DFT results

Task: estimate the PBEsol result for Ga3CuP2Te2 (P-4m2) (in the CuIn3P2Te2 lattice) (remark: without LO-TO splitting).
Answer: maximum zone-center phonon frequency (no LO-TO splitting) 282 cm^-1

Task: estimate the PBEsol result for Co2Si2Ge (P-3m1).
Answer: density of electronic states g(E) within roughly 0.2 eV on either side of the Fermi level 0.344 states/eV per atom, modulus of rigidity (Hill average) 71.30 GPa, polycrystalline Young's modulus (Hill) 189.7 GPa, C11 262.2 GPa, C12 137.4 GPa and C13 143.9 GPa